## Ni at the Σ3 (111)[1-10] symmetric tilt grain boundary in bcc Mo, substituting for Mo, 1.45 solute atoms per nm²
PBEsol + Landauer transport results
remark: the same calculation in r2SCAN missed its lab check on pure metals' clean boundaries
Δγ$_{GB}$ (specific resistance change from the clean GB): -0.015 fΩ m²
specific resistance: 0.755 fΩ m²
⟨R⟩, average electron reflection probability: 48.6 %
area-normalized Landauer conductance: 0.6439 ×10¹⁵ S/m²

## RuAl (CsCl-type) Σ7(321)[-111] STGB with S substituted for Al, 1.0 solute atoms/nm²
LAK + Landauer transport results
remark: the same calculation in r2SCAN missed its lab check on pure metals' clean boundaries; may not be converged
Δγ$_{GB}$ (specific resistance change from the clean GB): -0.12 fΩ m²
specific resistance: 1.06 fΩ m²
⟨R⟩, average electron reflection probability: 59.1 %
area-normalized Landauer conductance: 0.5579 ×10¹⁵ S/m²

## S at the Σ3 (112)[1-10] symmetric tilt grain boundary in fcc Cu, substituting for Cu, 6.39 solute atoms per nm²
r²SCAN + Landauer transport results
remark: this method missed its lab check on pure metals' clean boundaries; may not be converged
Δγ$_{GB}$ (specific resistance change from the clean GB): 0.555 fΩ m²
specific resistance: 0.660 fΩ m²
⟨R⟩, average electron reflection probability: 42.7 %
area-normalized Landauer conductance: 0.6462 ×10¹⁵ S/m²

## Cl at the Σ3 (112)[1-10] symmetric tilt grain boundary in fcc Ir, substituting for Ir, 2.76 solute atoms per nm²
PBEsol + Landauer transport results
remark: the same calculation in r2SCAN missed its lab check on pure metals' clean boundaries; may not be converged
Δγ$_{GB}$ (specific resistance change from the clean GB): 0.116 fΩ m²
specific resistance: 0.679 fΩ m²
⟨R⟩, average electron reflection probability: 57.7 %
area-normalized Landauer conductance: 0.8493 ×10¹⁵ S/m²

## hcp Ru asymmetric 70° GB (10 -6 -4 1)/(8 -6 -2 -9) with interstitial F, site ranked 3 of 79 by stability with a machine-learned interatomic potential (1 = most stable), 0.99 solute atoms/nm²
PBEsol + Landauer transport results
remark: the same calculation in r2SCAN missed its lab check on pure metals' clean boundaries
Δγ$_{GB}$ (specific resistance change from the clean GB): 0.017 fΩ m²
specific resistance: 0.780 fΩ m²
mean electron reflection probability for incidence from the (10 -6 -4 1) grain: 52.1 %
mean electron reflection probability for incidence from the (8 -6 -2 -9) grain: 57.9 %
area-normalized Landauer conductance: 0.7061 ×10¹⁵ S/m²

## Ni-substituted Σ27 (1 -4 1)/(-11 -4 5) asymmetric boundary (Al site, θ = 35.4°) of CsCl-type NiAl, 3.83 antisites per square nanometer, most stable of the structures examined
LAK + Landauer transport results
remark: the same calculation in r2SCAN missed its lab check on pure metals' clean boundaries; includes any change in the boundary's own structure
Δγ$_{GB}$ (specific resistance change from the clean GB): 0.158 fΩ m²

## N at the Σ5 (310)[001] symmetric tilt grain boundary in fcc Rh, interstitial, 4.38 solute atoms per nm²
r²SCAN + Landauer transport results
remark: this method missed its lab check on pure metals' clean boundaries; may not be converged
Δγ$_{GB}$ (specific resistance change from the clean GB): 0.098 fΩ m²
specific resistance: 0.623 fΩ m²
⟨R⟩, average electron reflection probability: 59.5 %
area-normalized Landauer conductance: 0.9562 ×10¹⁵ S/m²

## substitutional C on Si sites at the (101) twin boundary in C54 TiSi$_{2}$, solute loading 1.24 atoms nm⁻², a the shortest axis, c the longest
r²SCAN + Landauer transport results
remark: this method missed its lab check on pure metals' clean boundaries; may not be converged
Δγ$_{GB}$ (specific resistance change from the clean GB): 0.028 fΩ m²
specific resistance: 1.01 fΩ m²
⟨R⟩, average electron reflection probability: 39.4 %
area-normalized Landauer conductance: 0.3900 ×10¹⁵ S/m²